When an In atom (neighbours O at 2.10, 2.15, 2.21 and 2.25 Å; H at 1.83 Å; nearest metal In at 3.53 Å; 1.83 Å from the defect) at an O vacancy holding two H (charge 0; as two H on metals; the missing O was bonded to 3 In; nearest metals In at 2.0 Å, In at 2.1 Å, In at 2.2 Å, In at 3.3 Å and Zn at 3.3 Å) in amorphous indium zinc oxide with an atomic In:Zn ratio of 5:1 is calculated with LAK ΔSCF on r²SCAN geometries (remark: not checked against measurements; a learned potential made the glass), the In 3d BE shift vs. mean In BE of the defect-free film is 0.08 eV.
When an In atom (neighbours O at 2.12, 2.12, 2.14, 2.20, 2.25 and 2.38 Å; nearest metal In at 3.32 Å; 2.42 Å from the defect) at interstitial H (charge +1; as a hydroxyl; nearest metals In at 2.4 Å, In at 2.6 Å, In at 2.7 Å, In at 2.9 Å and In at 3.0 Å) in In2O3 in the amorphous state is calculated with r²SCAN ΔSCF (remark: not checked against measurements; a learned potential made the glass; without the cell's charged background, about 0.2 eV higher per unit of positive charge), the In 3d BE shift vs. mean In BE of the defect-free film is 0.07 eV.
When an In atom (with a share of the trapped electrons; neighbours O at 2.11, 2.12, 2.21, 2.48 and 2.48 Å; nearest metal In at 3.02 Å; 4.49 Å from the defect) at an O vacancy holding one H (charge -1; as H on metal; the missing O was bonded to 2 In, 1 Ga and 1 Zn; nearest metals Zn at 1.8 Å, Ga at 2.0 Å, In at 2.2 Å, In at 2.6 Å and In at 3.3 Å) in non-crystalline In–Ga–Zn oxide with [In]:[Ga]:[Zn] = 3:2:1 is calculated with HSE06 ΔSCF on r²SCAN geometries (remark: not checked against measurements; a learned potential made the glass; it may ionize in a larger cell; metals trap two of the electrons, and in HSE06 such forms are almost never as stable as charge +1; includes a lasting rearrangement of the glass; without the cell's charged background, about 0.2 eV higher per unit of positive charge), the In 3d BE shift vs. mean In BE of the defect-free film is -0.60 eV.
When an In atom (neighbours O at 2.11, 2.12, 2.16, 2.19 and 2.20 Å; nearest metal Ga at 3.18 Å) in amorphous In-Ga oxide (In:Ga = 1:5) (defect-free, quenched sample 7) is calculated with HSE06 ΔSCF on r²SCAN geometries (remark: not checked against measurements; a learned potential made the glass), the In 3d BE shift vs. mean In BE of the defect-free film is -0.10 eV.
When an In atom (bonded to 5 O at 2.05 to 2.16 Å; 3.0 Å from the defect's centre; 1.3 Å into the amorphous InGaZnO4 from the interface) at an O vacancy with added H (charge +1; 0.1 Å into the amorphous SiO2 from the interface) in a stack of atomistic model 2 of the all-amorphous SiO2-on-InGaZnO4 stack is calculated with PBEsol ΔSCF on HSE06 geometries (remark: atoms' shifts narrowly missed their lab check; one small model of the interface; includes a wider rearrangement of the stack), the In 3d core-level shift relative to the same atom in the defect-free structure is 0.34 eV, the initial-state contribution to the In 3d core-level shift relative to the same atom without the defect is 0.40 eV and the final-state contribution to the In 3d core-level shift relative to the same atom without the defect is -0.06 eV.
We ran LAK ΔSCF on r²SCAN geometries on an In atom (neighbours O at 2.04, 2.11, 2.16, 2.16, 2.25 and 2.36 Å; nearest metal In at 3.29 Å; 2.29 Å from the defect) at interstitial H (charge +1; as a hydroxyl; nearest metals In at 2.3 Å, In at 2.5 Å, In at 2.8 Å, In at 2.8 Å and In at 2.8 Å) in amorphous indium gallium oxide with an atomic In:Ga ratio of 2:1 (remark: not checked against measurements; a learned potential made the glass; without the cell's charged background, about 0.2 eV higher per unit of positive charge) and found that its In 3d BE shift vs. mean In BE of the defect-free film is -0.19 eV.
When an In atom (with a share of the trapped electrons; neighbours O at 2.11, 2.16, 2.19 and 2.44 Å; nearest metal Ga at 2.57 Å; 1.87 Å from the defect) at an O vacancy with one H 2.4 Å away (charge -1; as H on metal; the missing O was bonded to 1 In and 2 Ga; the metals nearest to the vacant site are Ga at 1.3 Å, In at 1.9 Å, Ga at 2.2 Å, Ga at 3.6 Å and In at 3.6 Å) in amorphous indium gallium oxide with an atomic In:Ga ratio of 1:1 is calculated with LAK ΔSCF on r²SCAN geometries (remark: not checked against measurements; a learned potential made the glass; metals trap two of the electrons, and in HSE06 such forms are almost never as stable as charge +1; without the cell's charged background, about 0.2 eV higher per unit of positive charge), the In 3d BE shift vs. mean In BE of the defect-free film is -0.50 eV.
We ran LAK ΔSCF on r²SCAN geometries on an In atom (neighbours O at 2.09, 2.12, 2.14 and 2.21 Å; H at 1.75 Å; nearest metal Ga at 3.11 Å; 1.75 Å from the defect) at an O vacancy with one H 2.2 Å away (charge -1; as H on metal; the missing O was bonded to 4 In; the metals nearest to the vacant site are In at 1.8 Å, In at 2.0 Å, In at 2.4 Å, In at 2.6 Å and In at 3.7 Å) in non-crystalline In–Ga–Zn oxide with [In]:[Ga]:[Zn] = 3:1:1 (remark: not checked against measurements; a learned potential made the glass; it may ionize in a larger cell; metals trap two of the electrons, and in HSE06 such forms are almost never as stable as charge +1; without the cell's charged background, about 0.2 eV higher per unit of positive charge) and found that its In 3d BE shift vs. mean In BE of the defect-free film is -0.16 eV.
When an In atom (neighbours O at 2.02, 2.13, 2.14, 2.16, 2.19 and 2.50 Å; nearest metal Ga at 3.13 Å) in amorphous indium gallium oxide with an atomic In:Ga ratio of 1:2 (defect-free, quenched sample 7) is calculated with HSE06 ΔSCF on r²SCAN geometries (remark: not checked against measurements; a learned potential made the glass), the In 3d BE shift vs. mean In BE of the defect-free film is -0.39 eV.
When an In atom (bonded to 4 O at 2.04 to 2.12 Å and 1 F at 2.21 Å; bonded to the added F; 0.7 Å into the amorphous HfO2 from the interface) at an O vacancy with added F (charge +1; 2.3 Å into the amorphous HfO2 from the interface) in a stack of amorphous HfO2 on amorphous In2O3 is calculated with r²SCAN ΔSCF on HSE06 geometries (remark: atoms' shifts narrowly missed their lab check; one small model of the interface), the In 3d core-level shift relative to the same atom in the defect-free structure is 0.49 eV.
When an In atom (neighbours O at 2.08, 2.14, 2.24 and 2.28 Å; H at 1.87 Å; nearest metal In at 3.12 Å; 1.87 Å from the defect) at an O vacancy holding one H (charge +1; as H on metal; the missing O was bonded to 3 In and 1 Zn; nearest metals In at 2.2 Å, In at 2.3 Å, Zn at 2.7 Å, In at 2.7 Å and Zn at 3.6 Å) in non-crystalline In–Ga–Zn oxide with [In]:[Ga]:[Zn] = 10:1:1 is calculated with HSE06 ΔSCF on r²SCAN geometries (remark: not checked against measurements; a learned potential made the glass; without the cell's charged background, about 0.2 eV higher per unit of positive charge), the In 3d BE shift vs. mean In BE of the defect-free film is 0.60 eV.
We ran LAK ΔSCF on r²SCAN geometries on an In atom (with a share of the trapped electrons; neighbours O at 2.20, 2.28, 2.29 and 2.31 Å; nearest metal Zn at 2.73 Å; 1.7 Å from the defect) at an O vacancy with one H 3.4 Å away (charge -1; as H on metal; the missing O was bonded to 3 In and 1 Zn; the metals nearest to the vacant site are In at 1.7 Å, Zn at 2.0 Å, Zn at 2.2 Å, Zn at 2.7 Å and Zn at 3.0 Å) in amorphous indium zinc oxide with an atomic In:Zn ratio of 1:3 (remark: not checked against measurements; a learned potential made the glass; it may ionize in a larger cell; metals trap two of the electrons, and in HSE06 such forms are almost never as stable as charge +1; without the cell's charged background, about 0.2 eV higher per unit of positive charge) and found that its In 3d BE shift vs. mean In BE of the defect-free film is -0.34 eV.
We ran LAK ΔSCF on r²SCAN geometries on an In atom (with a share of the trapped electrons; neighbours O at 2.20, 2.27, 2.28, 2.29 and 2.41 Å; nearest metal Ga at 2.86 Å; 1.78 Å from the defect) at an O vacancy with one H 2.3 Å away (charge -1; as H on metal; the missing O was bonded to 2 In and 1 Ga; the metals nearest to the vacant site are Ga at 1.4 Å, In at 1.8 Å, In at 2.2 Å, Ga at 3.3 Å and Zn at 3.5 Å) in non-crystalline InGaZnO4 formed by cooling at 3 kelvin per picosecond (remark: not checked against measurements; a learned potential made the glass; metals trap two of the electrons, and in HSE06 such forms are almost never as stable as charge +1; without the cell's charged background, about 0.2 eV higher per unit of positive charge) and found that its In 3d BE shift vs. mean In BE of the defect-free film is 0.07 eV.
When an In atom (neighbours O at 2.13, 2.15, 2.16, 2.16 and 2.22 Å; H at 2.01 Å; nearest metal In at 3.19 Å; 2.01 Å from the defect) at an O vacancy holding one H (charge -1; as H on metal; the missing O was bonded to 3 In; nearest metals In at 2.0 Å, In at 2.1 Å, In at 2.3 Å, In at 3.1 Å and In at 3.3 Å) in non-crystalline In–Ga–Zn oxide with [In]:[Ga]:[Zn] = 4:1:1 is calculated with HSE06 ΔSCF on r²SCAN geometries (remark: not checked against measurements; a learned potential made the glass; metals trap two of the electrons, and in HSE06 such forms are almost never as stable as charge +1; includes a lasting rearrangement of the glass; without the cell's charged background, about 0.2 eV higher per unit of positive charge), the In 3d BE shift vs. mean In BE of the defect-free film is -0.03 eV.
When an In atom (neighbours O at 2.05, 2.17, 2.26 and 2.31 Å; H at 1.75 Å; nearest metal Ga at 2.92 Å; 1.75 Å from the defect) at an O vacancy holding one H (charge -1; as H on metal; the missing O was bonded to 2 In and 1 Ga; nearest metals Zn at 1.6 Å, Ga at 1.7 Å, In at 2.3 Å, In at 2.5 Å and In at 3.7 Å) in non-crystalline In–Ga–Zn oxide with [In]:[Ga]:[Zn] = 1:2:1 is calculated with r²SCAN ΔSCF (remark: not checked against measurements; a learned potential made the glass; metals trap two of the electrons, and in HSE06 such forms are almost never as stable as charge +1; without the cell's charged background, about 0.2 eV higher per unit of positive charge), the In 3d BE shift vs. mean In BE of the defect-free film is -0.03 eV.
When an In atom (neighbours O at 2.15, 2.20, 2.21, 2.21 and 2.45 Å; H at 1.83 Å; nearest metal In at 3.00 Å; 1.83 Å from the defect) at an O vacancy holding two H (charge 0; as two H on metals; the missing O was bonded to 1 In and 2 Ga; nearest metals Ga at 1.8 Å, In at 2.2 Å, Ga at 2.4 Å, Ga at 3.4 Å and Ga at 3.8 Å) in amorphous In-Ga-Zn oxide (In:Ga:Zn = 2:3:1) is calculated with LAK ΔSCF on r²SCAN geometries (remark: not checked against measurements; a learned potential made the glass), the In 3d BE shift vs. mean In BE of the defect-free film is 0.15 eV.
We ran HSE06 ΔSCF on r²SCAN geometries on In on Zn's site next to Na on Zn's site in wurtzite ZnO (P63mc) (charge 0, atom: In with 4 O at 2.02 to 2.09 Å, part of the defect) (remark: such values missed their lab check, which had only other elements) and found that its In 3d core-level shift with respect to In_Zn in the +1 charge state is -0.52 eV.
When Hg_{In} in cubic indium phosphide (F-43m, no. 216) (charge -1, atom: In with 4 P at 2.53 to 2.57 Å, 4.2 Å from the defect) is calculated with PBEsol ΔSCF on r²SCAN geometries (remark: such values missed their lab check, which had only other elements; one k-point can split like atoms by about 0.3 eV), the change in indium 3d binding energy from its perfect-crystal value is -0.28 eV.
When an In atom (neighbours O at 2.01, 2.06, 2.11 and 2.16 Å; nearest metal Zn at 2.92 Å; 2.59 Å from the defect) at an O vacancy (charge +2; the missing O was bonded to 2 In and 1 Ga; nearest metals Ga at 1.8 Å, In at 2.4 Å, In at 2.6 Å, Zn at 3.2 Å and In at 3.5 Å) in non-crystalline In–Ga–Zn oxide with [In]:[Ga]:[Zn] = 5:1:6 is calculated with r²SCAN ΔSCF (remark: not checked against measurements; a learned potential made the glass; without the cell's charged background, about 0.2 eV higher per unit of positive charge), the In 3d BE shift vs. mean In BE of the defect-free film is 0.65 eV.
When an In atom (neighbours O at 2.14, 2.15, 2.26 and 2.32 Å; H at 1.73 Å; nearest metal Zn at 3.08 Å; 1.73 Å from the defect) at an O vacancy with one H 2.9 Å away (charge -1; as H on metal; the missing O was bonded to 2 In, 1 Ga and 1 Zn; the metals nearest to the vacant site are Ga at 1.6 Å, In at 1.9 Å, Zn at 2.3 Å, In at 2.3 Å and Zn at 3.0 Å) in non-crystalline In–Ga–Zn oxide with [In]:[Ga]:[Zn] = 2:1:1 is calculated with r²SCAN ΔSCF (remark: not checked against measurements; a learned potential made the glass; it may ionize in a larger cell; metals trap two of the electrons, and in HSE06 such forms are almost never as stable as charge +1; without the cell's charged background, about 0.2 eV higher per unit of positive charge), the In 3d BE shift vs. mean In BE of the defect-free film is -0.18 eV.
When an In atom (neighbours O at 2.13, 2.15, 2.17, 2.19 and 2.46 Å; H at 1.84 Å; nearest metal In at 2.98 Å; 1.84 Å from the defect) at an O vacancy holding one H (charge +1; as H on metal; the missing O was bonded to 3 In and 2 Zn; nearest metals Zn at 1.9 Å, In at 2.1 Å, In at 2.5 Å, In at 2.7 Å and Zn at 2.7 Å) in amorphous In-Zn oxide (In:Zn = 1:2) is calculated with LAK ΔSCF on r²SCAN geometries (remark: not checked against measurements; a learned potential made the glass; without the cell's charged background, about 0.2 eV higher per unit of positive charge), the In 3d BE shift vs. mean In BE of the defect-free film is -0.14 eV.
When an In atom (bonded to 3 O at 2.15 to 2.45 Å; 1.6 Å from the defect's centre; 0.5 Å into the amorphous In3GaZn2O8 from the interface) at an O vacancy (charge 0; 0.7 Å into the amorphous In3GaZn2O8 from the interface) in a stack of amorphous HfO2 on amorphous In3GaZn2O8 is calculated with PBEsol ΔSCF on HSE06 geometries (remark: atoms' shifts narrowly missed their lab check; one small model of the interface), the In 3d core-level shift relative to the same atom in the defect-free structure is -0.54 eV, the initial-state contribution to the In 3d core-level shift relative to the same atom without the defect is -0.12 eV and the final-state contribution to the In 3d core-level shift relative to the same atom without the defect is -0.42 eV.
When an In atom (with a share of the trapped electrons; neighbours O at 2.08, 2.10 and 2.12 Å; nearest metal Zn at 2.56 Å; 5.11 Å from the defect) at interstitial H (charge -1; as a hydroxyl; nearest metals Zn at 2.6 Å, Zn at 2.7 Å, In at 2.7 Å, Ga at 3.0 Å and Zn at 3.2 Å) in non-crystalline In–Ga–Zn oxide with [In]:[Ga]:[Zn] = 2:1:2 is calculated with LAK ΔSCF on r²SCAN geometries (remark: not checked against measurements; a learned potential made the glass; it may ionize in a larger cell; metals trap two of the electrons, and in HSE06 such forms are almost never as stable as charge +1; includes a lasting rearrangement of the glass; without the cell's charged background, about 0.2 eV higher per unit of positive charge), the In 3d BE shift vs. mean In BE of the defect-free film is -0.70 eV.
When an In atom (neighbours O at 2.02, 2.03, 2.18, 2.22 and 2.28 Å; nearest metal In at 3.23 Å; 2.66 Å from the defect) at interstitial H (charge +1; as a hydroxyl; nearest metals Zn at 2.4 Å, In at 2.7 Å, In at 2.7 Å, Zn at 2.9 Å and Zn at 3.0 Å) in non-crystalline In–Ga–Zn oxide with [In]:[Ga]:[Zn] = 2:1:3 is calculated with r²SCAN ΔSCF (remark: not checked against measurements; a learned potential made the glass; without the cell's charged background, about 0.2 eV higher per unit of positive charge), the In 3d BE shift vs. mean In BE of the defect-free film is 0.07 eV.